Simulation summary

When the tungsten silicide WSi (Amm2) is calculated with HSE06, the near-Fermi-level density of states (DOS, window half-width ≈ 0.4 eV) is 0.269 states/eV per atom and the highest Γ-point phonon frequency of the simulation cell is 446.4 cm⁻¹.
We ran LDA on Y2Co3Ge (R-3m) and found that its near-Fermi-level density of states (DOS, window half-width ≈ 0.4 eV) is 1.131 states/eV per atom.
We ran OFR2 on the tantalum tungsten nitride Ta2WN3 (P-62c) and found that its near-Fermi-level density of states (DOS, window half-width ≈ 0.4 eV) is 0.376 states/eV per atom.
When 1T-TiS2 (P-3m1) is calculated with GFN1-xTB (tight binding) (remark: doubtful: it relaxed to a cell whose proportions differ from the given one's by over 8%), the near-Fermi-level density of states (DOS, window half-width ≈ 0.4 eV) is 1.685 states/eV per atom and the highest Γ-point phonon frequency of the simulation cell is 313.4 cm⁻¹.